compound & space group & functional & volume [Å3/atom] \\
\hline
Zr3Mo2 & R-3m & r²SCAN+SOC & 19.7 \\